With transition-state theory on rev-vdW-DF2//r²SCAN+rVV10, we obtain for the reaction Si2Cl6 → Si2Cl5* + Cl* at a full inhibitor layer of aniline (bound by aniline → C6H6N* + ½ H2; 5.4 per nm²), less one molecule per cell, on pristine Cu(111) (10 Pa gas pressure, 1.48 nm² cell) (remark: not checked against measurements; an unconfirmed saddle; the inhibitors move aside, over an unknown barrier; the product can fall back, so it assumes a further step that takes 1 s; with estimated vibrations) a log10 of the net rate per site in s⁻¹, ignoring competing reactions (250 °C) of -26.4, a log10 of the net rate per site in s⁻¹, ignoring competing reactions (400 °C) of -23.3 and a log10 of the net rate per site in s⁻¹, ignoring competing reactions (550 °C) of -21.3.